formula; symmetry; theory; result
monoclinic C14H14CoN8O2; P21/c, #14; r²SCAN+rVV10 shifted to the HSE06 gap; "refractive index extrapolated to infinite wavelength 1.85; high-frequency dielectric constant 3.42; refractive index at a wavelength of 589 nm 1.93; optical birefringence (λ → ∞) 0.436; birefringence value (Δn) at λ = 589 nm 0.492; direct absorption edge (α = 1 μm⁻¹) 2.73 eV"
orthorhombic TaC2H6TeCl5; Cmc21, #36; r²SCAN+rVV10 shifted to the HSE06 gap; "refractive index extrapolated to infinite wavelength 1.98; high-frequency dielectric constant 3.92; refractive index at a wavelength of 589 nm 2.09; optical birefringence (λ → ∞) 0.043; birefringence value (Δn) at λ = 589 nm 0.063; direct absorption edge (α = 1 μm⁻¹) 2.81 eV"
triclinic C9H12N2O6; P1, #1; r²SCAN+rVV10 shifted to the HSE06 gap; "refractive index extrapolated to infinite wavelength 1.69; high-frequency dielectric constant 2.84; refractive index at a wavelength of 589 nm 1.71; optical birefringence (λ → ∞) 0.233; birefringence value (Δn) at λ = 589 nm 0.258; Abbe's number 33"
orthorhombic Sr2YMn2AlO7; Ima2, #46; r²SCAN+U shifted to the HSE06 gap; "refractive index extrapolated to infinite wavelength 1.90; high-frequency dielectric constant 3.62; refractive index at a wavelength of 589 nm 1.95; optical birefringence (λ → ∞) 0.031; birefringence value (Δn) at λ = 589 nm 0.034; direct absorption edge (α = 1 μm⁻¹) 3.47 eV"
tetragonal RbGa(NH2)4; P4/n, #85; r²SCAN+rVV10 shifted to the HSE06 gap; "refractive index extrapolated to infinite wavelength 1.68; high-frequency dielectric constant 2.81; refractive index at a wavelength of 589 nm 1.70; optical birefringence (λ → ∞) 0.003; birefringence value (Δn) at λ = 589 nm 0.001; Abbe's number 46"
triclinic C17H14O; P-1, #2; r²SCAN+rVV10 shifted to the HSE06 gap; "refractive index extrapolated to infinite wavelength 1.86; high-frequency dielectric constant 3.47; refractive index at a wavelength of 589 nm 1.96; optical birefringence (λ → ∞) 0.440; birefringence value (Δn) at λ = 589 nm 0.559; direct absorption edge (α = 1 μm⁻¹) 2.70 eV"
monoclinic potassium plutonium tin sulfide (KPuSnS3); P21/m, #11; r²SCAN+rVV10 shifted to the HSE06 gap; "refractive index extrapolated to infinite wavelength 2.37; high-frequency dielectric constant 5.60; refractive index at a wavelength of 589 nm 2.63; optical birefringence (λ → ∞) 0.319; birefringence value (Δn) at λ = 589 nm 0.499; direct absorption edge (α = 1 μm⁻¹) 1.91 eV"
triclinic LiPuO2(AsO4); P-1, #2; r²SCAN shifted to the HSE06 gap; "refractive index extrapolated to infinite wavelength 1.82; high-frequency dielectric constant 3.33; refractive index at a wavelength of 589 nm 1.86; optical birefringence (λ → ∞) 0.069; birefringence value (Δn) at λ = 589 nm 0.057; Abbe's number 27"
rhombohedral NaBiSeS; R3m, #160; r²SCAN shifted to the HSE06 gap with spin–orbit coupling; "refractive index extrapolated to infinite wavelength 3.21; high-frequency dielectric constant 10.3; refractive index at a wavelength of 589 nm 3.99; optical birefringence (λ → ∞) 0.329; birefringence value (Δn) at λ = 589 nm 0.824; direct absorption edge (α = 1 μm⁻¹) 1.49 eV"
monoclinic CaGe5Br12; C2/m, #12; r²SCAN+rVV10 shifted to the HSE06 gap; "refractive index extrapolated to infinite wavelength 2.32; high-frequency dielectric constant 5.39; refractive index at a wavelength of 589 nm 2.46; optical birefringence (λ → ∞) 0.087; birefringence value (Δn) at λ = 589 nm 0.106; Abbe's number 13"
C5H4ClN3O2; Pnma; r²SCAN+rVV10 shifted to the HSE06 gap; "refractive index extrapolated to infinite wavelength 1.90; high-frequency dielectric constant 3.61; refractive index at a wavelength of 589 nm 1.99; optical birefringence (λ → ∞) 0.591; birefringence value (Δn) at λ = 589 nm 0.684; Abbe's number 12"
orthorhombic TlBi3O4Cl2; Amm2, #38; r²SCAN+rVV10 shifted to the HSE06 gap; "refractive index extrapolated to infinite wavelength 2.31; high-frequency dielectric constant 5.33; refractive index at a wavelength of 589 nm 2.42; optical birefringence (λ → ∞) 0.084; birefringence value (Δn) at λ = 589 nm 0.073; direct absorption edge (α = 1 μm⁻¹) 2.84 eV"